Calculated properties

We ran GGA-PBE on ordered AgIn$_{0.5}$Ga$_{0.5}$S$_{2}$ [I-4] (+1.8% shear deformation between [001] and [100]) and found that its average nearest-neighbor distance is 2.402 Å, its d$_{min}$(Ga–first shell) is 2.315 Å and its maximum distance from Ga to its first-shell neighbors is 2.321 Å.

We ran GGA-PBE on TlCu$_{2}$S$_{2}$ [I4/mmm] and found that its (ρλ)_c is 53.12 10⁻¹⁶ Ω m².

We ran optB88-vdW on Mg2Zn3O5 [Immm] (at 4 GPa) and found that its computed direct gap E$_{g}$,dir is 0.775 eV. Experimentally, Zn0.6Mg0.4O (alloy, wurtzite, P63mc) has an optical gap of 4.35 eV (film, 298 K, direct-gap plot, excitonic edge, barrier layer, optical transmittance).

When Sn2S3Se [P3m1] (at 1.5 GPa) is calculated with PBE+D3(BJ), the cell volume per atom is 22.3 Å³/atom.

When NbMoN$_{2}$ [P3m1] is calculated with LDA, the computed bandgap energy is 0.00 eV.

When Na$_{4}$H$_{3}$F [Pm-3m] (uniaxial strain ε = -1% along [110]) is calculated with GGA-PBEsol, the electron effective mass m* is 0.46 m_e.

We ran LDA on a 2D form of In$_{2}$SbAsSe$_{3}$Te$_{3}$ and found that its valence band maximum below the vacuum level is 5.64 eV.

When PdTe$_{2}$ [Pa-3] is calculated with HSE03 (remark: doubtful: the step to a band edge, which was taken from another method's bands, may not hold here), the computed bandgap energy is 0.00 eV. When PdTe2 (C6, P-3m1) is measured, the band gap is 0 eV (a metal, no gap).

When Ga5NP2As2 [R3m] is calculated with PET-OMAD-S (machine-learned potential), the cell volume per atom is 19.3 Å³/atom.

We ran GGA-PBE on Sn5GeSi2 [Cm] and found that its cell volume per atom is 30.5 Å³/atom.

We ran SevenNet-l3i5 (machine-learned potential) on ordered Hf$_{0.25}$Zr$_{0.5}$Ti$_{0.25}$O$_{2}$ [P-42m] (uniaxial strain ε = +1.5% along [001]) and found that its energy relative to the unstrained structure is 2.104 meV/atom and its uniaxial stress (+ tensile, − compressive) is 3.970 GPa.

When AlGaBN$_{3}$ [P3m1] (P = 4.5 GPa) is calculated with GGA-PBE, the cell volume per atom is 9.3 Å³/atom.